Simulation summary

[PBE0-D3(BJ)//ωB97X-D3(BJ)] the gas-phase ligand exchange Ni(Me-amd)2 + SiH2Cl2 → Ni(Me-amd)Cl + SiH2ClN(C(CH3)(NCH3))(CH3), Me-amd: N,N'-dimethylacetamidinate (remark: not checked against measurements; the saddle lies below the separated products; spin-contaminated; part of the path wasn't followed, so the barrier may be higher): relative enthalpy ΔH of the singlet TS at 298 K (separated reactants as zero) = -31.8 kJ/mol
[ωB97M-V//ωB97X-D3(BJ)] gas-phase addition MoO2(acac)2 + NH3 → Mo(NH2O)(acac)2(OH), acac: acetylacetonate (remark: not checked against measurements; DFT didn't confirm the whole path; part of the path wasn't followed, so the barrier may be higher): enthalpy change at 298 K from the separated reactants to the singlet activated complex of step 1 of 2 = 232.8 kJ/mol
[PW6B95-D3(BJ)//ωB97X-D3(BJ)] gas-phase reaction RuCp2 + Si(OCH3)(OSiH3)3 → Ru(CH3O)Cp + Si(OSiH3)3(cyclo[CHCHCHCHCH]), second reactant: a molecular model of a methoxy group; surface modeled: silica (remark: not checked against measurements; another of the model's groups binds in the highest saddle, which may lie too low; a lower saddle may exist): enthalpy change at 298 K from the separated reactants to the singlet activated complex of step 2 of 2 = 281.5 kJ/mol
[PW6B95-D3(BJ)//ωB97X-D3(BJ)] homogeneous gas reaction in which IrHF5 and AlH3 swap ligands to yield IrH2F4 and AlH2F (remark: not checked against measurements; strong spin-orbit coupling is left out): transition-state enthalpy at 298 K relative to the separated reactants, quartet path, step 1 of 2 = -285.5 kJ/mol
[r2SCAN-D4//ωB97X-D3(BJ)] the gas-phase ligand exchange Ti(CH3)Br3 + Al(CH3)3 → Ti(CH3)2Br2 + Al(CH3)2Br (remark: not checked against measurements; a lower saddle may exist): enthalpy change at 298 K from the separated reactants to the singlet activated complex of step 2 of 2 = 6.6 kJ/mol
[r2SCAN-D4//ωB97X-D3(BJ)] gas-phase oxidative addition Ru(chd)(CO)2 + PH3 → RuH(PH2)(chd)(CO)2, chd: 1,3-cyclohexadiene (remark: the same calculation in ωB97M-V missed its lab check on activation energies): enthalpy change at 298 K from the separated reactants to the singlet activated complex of step 2 of 2 = -55.4 kJ/mol
[ωB97M-V//ωB97X-D3(BJ)] gas-phase ligand-exchange reaction Zr(N(CH3)2)4 + SiH2Cl2 → Zr(N(CH3)2)3Cl + SiH2ClN(CH3)2 (remark: not checked against measurements): enthalpy change at 298 K from the separated reactants to the singlet activated complex of step 2 of 2 = -45.4 kJ/mol
[ωB97M-V//ωB97X-D3(BJ)] bimolecular gas-phase insertion step GeH2 + SiH3N(CH3)2 → CH3N(CH3)SiH2GeH3 (remark: this method missed its lab check on activation energies; part of the path wasn't followed, so the barrier may be higher): relative enthalpy ΔH of the singlet TS at 298 K (separated reactants as zero) = -52.2 kJ/mol
[ωB97M-V//ωB97X-D3(BJ)] the gas-phase ligand exchange PtF6 + SiH2Cl2 → PtClF5 + SiH2ClF (remark: not checked against measurements; a lower saddle may exist; strong spin-orbit coupling is left out): relative enthalpy of the triplet transition state for step 2 of 2 at 298 K (separated reactants = 0) = -72.5 kJ/mol
[ωB97M-V//ωB97X-D3(BJ)] gas-phase formation of Pt(SiCl3)Cl(CO)2 and HCl from PtCl2(CO)2 and SiHCl3 by silylation (remark: not checked against measurements; a lower saddle may exist): enthalpy change at 298 K from the separated reactants to the singlet activated complex of step 1 of 2 = 121.6 kJ/mol
[PBE0-D3(BJ)//ωB97X-D3(BJ) (ωB97X-V for some structures)] W(NH2)3Cl3 + NH3 → W(NH2)4Cl2 + HCl (gas-phase protonolysis) (remark: the same calculation in ωB97M-V missed its lab check on activation energies): enthalpy change at 298 K from the separated reactants to the singlet activated complex of step 1 of 2 = 13.4 kJ/mol